First-principles data

compound, system, theory, remark, electric quadrupole coupling constant C_Q of the O-17 nucleus [MHz]
amorphous InGaZnO4 (cooled at 270 K/ps), "O atom (bonded to 3 In and 1 Zn at 1.95 to 2.24 Å), defect-free, quenched sample 3", r2SCAN with semicore states, such values missed their lab check; a learned potential made the glass, 1.74